{"compound": "H interstitial in amorphous In-Si-O (In:Si = 5:1)", "method": "DD-PBE0", "remark": "a learned potential made the glass; not checked against measurements", "sample-to-sample spread (1σ) in the +1/-1 transition level, with each charge at its most stable site and only the hydride form at charge -1 [eV]": 0.15}